{"formula": "aminated monoclinic HfO2(001), with 3.8 bridging NH2 and 3.8 bridging OH per nm²", "case": "F atom (in C4F5; bonded to C; F-C 1.33 Å; one of 4 alike) of reacted hexafluorobutadiene (split into C4F5 (on O) and F (on Hf)), coverage 0.95 per nm²", "xc": "HSE06 ΔSCF on r2SCAN+rVV10 geometries", "remark": "not checked against measurements; the surface is metastable, as it has a lower form; other products may be lower", "EB(F 1s) minus EB of F bonded to C in gaseous C4F6 (F–C 1.31 Å) [eV]": -2.41}